We ran PBEsol on Fe1 H1 S2 (No. 63) (remark: doubtful) and found that its electronic DOS in a window of about ±0.2 eV centered on the Fermi energy is 0.742 states/eV per atom.
When the Sc-Ta-Fe compound ScTaFe₂ (No. 225) is calculated with PBE (remark: doubtful), the electronic DOS in a window of about ±0.2 eV centered on the Fermi energy is 0.258 states/eV per atom and the mean magnitude of the group velocity on the Fermi surface is 2.538 10⁵ m/s.
When C1 Si1 Ta1 Zr1 (No. 160) is calculated with WC, the electronic DOS in a window of about ±0.2 eV centered on the Fermi energy is 0.688 states/eV per atom and the mean magnitude of the group velocity on the Fermi surface is 3.753 10⁵ m/s.
When the W-Co-Pt compound W₂CoPt (No. 25) (under 4 GPa) is calculated with revTPSS, the electronic DOS in a window of about ±0.2 eV centered on the Fermi energy is 0.549 states/eV per atom and the mean magnitude of the group velocity on the Fermi surface is 4.614 10⁵ m/s.
When HfTiN2 (P4/mmm) (-1.5% biaxial strain in the (001) plane) is calculated with LAK, the electronic DOS in a window of about ±0.2 eV centered on the Fermi energy is 0.410 states/eV per atom, the mean magnitude of the group velocity on the Fermi surface is 7.247 10⁵ m/s, the strain energy per atom is 10.03 meV/atom and the average in-plane stress (tensile positive) is -10.22 GPa.
We ran r²SCAN on lanthanum silicide (La₃Si₂) (No. 127) (-2.4% (001) biaxial strain, out-of-plane dimension fixed) and found that its electronic DOS in a window of about ±0.2 eV centered on the Fermi energy is 0.989 states/eV per atom, its strain energy per atom is 16.34 meV/atom and its average in-plane stress (tensile positive) is -3.980 GPa.
When Be1 Cd1 Se1 Te1 (No. 160) is calculated with PBE, the electronic DOS in a window of about ±0.2 eV centered on the Fermi energy is 0.300 states/eV per atom and the mean magnitude of the group velocity on the Fermi surface is 5.377 10⁵ m/s.
When barium copper oxide (BaCu₃O₄) (No. 65) is calculated with PBE, the electronic DOS in a window of about ±0.2 eV centered on the Fermi energy is 0.385 states/eV per atom.
We ran LAK on strontium gallium aluminum arsenide (SrGaAl₂As) (No. 156) and found that its electronic DOS in a window of about ±0.2 eV centered on the Fermi energy is 0.165 states/eV per atom.
When manganese telluride (MnTe) (No. 194) ((0001) biaxial strain, ε = +1.2%) is calculated with PBE, the electronic DOS in a window of about ±0.2 eV centered on the Fermi energy is 1.207 states/eV per atom, the mean magnitude of the group velocity on the Fermi surface is 2.350 10⁵ m/s, the electron spin polarization in an energy window around E_F is -36.66 % and the maximum atom-resolved spin moment is 2.226 μ_B. Experimentally, unstrained MnTe (NiAs type, P63/mmc) has an ordered moment of 5 μB (for Mn).
We ran PBE on the Ni-Cu-Sn compound Ni₃Cu₃Sn₂ (No. 25) (+1% (001) biaxial strain, out-of-plane dimension fixed) and found that its electronic DOS in a window of about ±0.2 eV centered on the Fermi energy is 0.560 states/eV per atom and its strain energy per atom is 2.284 meV/atom.
We ran PBEsol on the Au-Ag compound Au₄Ag (No. 12) (uniaxially strained by +1.5% along [010]) and found that its electronic DOS in a window of about ±0.2 eV centered on the Fermi energy is 0.269 states/eV per atom, its strain energy per atom is 0.646 meV/atom and its axial stress under uniaxial loading (tensile positive) is 0.876 GPa.